Simulation summary

Q: What does LAK on r²SCAN geometries give for a Zn atom (bonded to 3 O; to 4 O without the defect; 2.77 Å from the defect) at an O vacancy (charge +2; the missing O was bonded to 1 Ga and 2 Zn; nearest metals Zn at 2.0 Å, Ga at 2.4 Å, Zn at 2.7 Å, Zn at 2.8 Å and Ga at 3.3 Å) in amorphous In-Ga-Zn-O (In:Ga:Zn = 2:1:3) (remark: such values missed their lab check; a learned potential made the glass; includes a lasting rearrangement of the glass)?
A: The quadrupole coupling C_Q of ⁶⁷Zn is 47.6 MHz.